{"compound": "Pu2RuPb", "space_group": "P4/mmm", "system": "99Ru Mössbauer spectrum", "method": "r²SCAN", "Ru isomer shift δ (vs. Ru metal) [mm/s]": 0.09, "electric quadrupole interaction parameter eQV_zz for ruthenium [mm/s]": 0.39, "principal EFG component Vzz at the Ru site [×10²¹ V/m²]": 5.08, "asymmetry parameter of the electric field gradient at Ru": 0.81}
{"compound": "Nb2RuTe4", "space_group": "C2/m", "system": "99Ru Mössbauer spectrum", "method": "r²SCAN", "Ru isomer shift δ (vs. Ru metal) [mm/s]": -0.76, "electric quadrupole interaction parameter eQV_zz for ruthenium [mm/s]": 0.51, "principal EFG component Vzz at the Ru site [×10²¹ V/m²]": 6.65, "asymmetry parameter of the electric field gradient at Ru": 0.88}